First-principles data

According to r2SCAN, TiNiRhAu (space group Pmmm) has an average Bader charge of Ti of 1.56 e, an average Bader charge of Ni of -0.09 e, an average Bader charge of Rh of -0.62 e and an average Bader charge of Au of -0.85 e. According to r2SCAN+rVV10, Y4SnSbSe2 (space group P2/m) has a ΔH_f of -1.61 eV atom⁻¹. According to r2SCAN, CaCr2Se4 (space group P2/m) has a Pugh's ductility index (B/G) of 1.56, a longitudinal acoustic velocity of 4.64 km s⁻¹, a transverse speed of sound of 2.73 km s⁻¹, a Debye velocity of 3.02 km s⁻¹, a θ_D of 317 K and a minimal lattice thermal conductivity (k_min) of 0.70 W/mK. At the r2SCAN level, Er6Zn23 (space group Fm-3m) shows an interband imaginary permittivity ε″ at 3 eV of 17 and an interband imaginary permittivity ε″ at 5 eV of 5.8.